1. F1 Mg2 N1 (R-3m, no. 166): DD-r2SCANH calculated smallest direct gap 3.309 eV
2. ScY2Ga2N5 (R3m): GGA-PBEsol mean electron mass 0.21 m_e